Simulation summary

Crystal	Space group	Case	lab value	Functional	Calculated band gap [eV]
Ga<sub>2</sub>SeS	P-6m2, #187	-	-	PBE+D3(BJ)	1.09
Ni6MgAlC2	P4/mmm	at 5 GPa	-	r2SCAN	0.00
W<sub>2</sub>Mo<sub>2</sub>STe<sub>7</sub>	Pm, #6	uniaxially strained by +1% along [100]	-	HSE06@PBE	1.02
Sr<sub>2</sub>NbPbO<sub>6</sub>	P4/mmm, #123	-	-	PBE+U	0.00
YGaN<sub>2</sub>	P3m1, #156	-	-	PBEsol	1.15
HfO2	P42/nmc	+1.5% biaxial strain in the (001) plane	unstrained HfO2 (amorphous): band gap 5.7 eV (electron energy loss spectroscopy)	PBEsol	4.34
YScTa<sub>2</sub>Ga<sub>4</sub>As<sub>4</sub>	C222, #21	uniaxial strain ∥ [100]: +2%, transverse dimensions constant	-	r2SCAN	0.00
V<sub>2</sub>GeO	Cmmm, #65	8 GPa	-	LDA	0.00